Calculations on ordered Sc0.5In0.5N in C2/m, monoclinic ((001) plane strained biaxially by +1.6%, remaining dimensions unchanged) with DFT-PBEsol yield a mean NN distance of 2.289 angstrom, a shortest Sc–neighbor distance in the first coordination shell of 2.247 angstrom and a first-shell Sc bond distance (max.) of 2.320 angstrom.
With DFT-r2SCAN, we obtain for ZnCd5Te6 in P31m (+2% biaxial strain in the (0001) plane, other dimensions held) a mean NN distance of 2.795 angstrom, a shortest Te–neighbor distance in the first coordination shell of 2.690 angstrom and a first-shell Te bond distance (max.) of 2.900 angstrom.
With DFT-r2SCAN, we obtain for B8LaThW2 in Amm2, orthorhombic ((001) plane strained biaxially by +1.5%, remaining dimensions unchanged) a mean NN distance of 2.073 angstrom, a shortest B–neighbor distance in the first coordination shell of 1.750 angstrom and a first-shell B bond distance (max.) of 2.092 angstrom.
With DFT-PBE, we obtain for NaBiO2 in P63/mmc (on the lattice of AgBiO2) a mean NN distance of 2.162 angstrom and an average nearest-neighbor distance at the 2-coordinate Na site of 2.079 angstrom.
Calculations on Sn3GeO8 in I-42m (on the lattice of Zr3GeO8) with DFT-PBEsol yield a mean NN distance of 1.947 angstrom and an average distance from the Sn site to its first coordination shell of 2.113 angstrom.
Calculations on NaCl-type ClRb (at the lattice parameters of KCl) with DFT-PBE yield a mean NN distance of 3.191 angstrom and an average nearest-neighbor distance at the 6-coordinate Rb site of 3.191 angstrom.
With DFT-PBE, we obtain for AsBa2BiZn in Ima2, orthorhombic (+2.4% axial strain along [100] at fixed cross-section) a mean NN distance of 2.985 angstrom, a shortest Bi–neighbor distance in the first coordination shell of 2.927 angstrom and a first-shell Bi bond distance (max.) of 2.927 angstrom.
With DFT-PBEsol, we obtain for Co3GeNiSi3 in R3, rhombohedral (+2.25% shear, axes [11-20] and [1-100]) a mean NN distance of 2.313 angstrom, a shortest Co–neighbor distance in the first coordination shell of 2.285 angstrom and a first-shell Co bond distance (max.) of 2.793 angstrom.
With DFT-PBE, we obtain for C5MoNb2Ta2 in R-3m, rhombohedral ((0001) plane strained biaxially by +3%, remaining dimensions unchanged) a mean NN distance of 2.268 angstrom, a shortest Mo–neighbor distance in the first coordination shell of 2.248 angstrom and a first-shell Mo bond distance (max.) of 2.248 angstrom.
With DFT-PBE, we obtain for a two-dimensional (2D) nanosheet of ordered W0.5Mo0.5O3 (biaxial in-plane strain ε = +0.8%) a mean NN distance of 1.787 angstrom, a distance between the outermost atomic planes of 6.377 angstrom, a shortest W–neighbor distance in the first coordination shell of 1.706 angstrom and a first-shell W bond distance (max.) of 2.076 angstrom.
Calculations on Y2GeSiO7 in Cm (+2% uniaxial strain along [001], other dimensions held) with DFT-PBEsol yield a mean NN distance of 1.790 angstrom, a shortest Y–neighbor distance in the first coordination shell of 2.214 angstrom and a first-shell Y bond distance (max.) of 2.339 angstrom.
Calculations on HfSe3SnTe in Cm, monoclinic ((100) plane strained biaxially by +3%, remaining dimensions unchanged) with PBE+D3(BJ) yield a mean NN distance of 2.743 angstrom, a shortest Hf–neighbor distance in the first coordination shell of 2.668 angstrom and a first-shell Hf bond distance (max.) of 2.985 angstrom.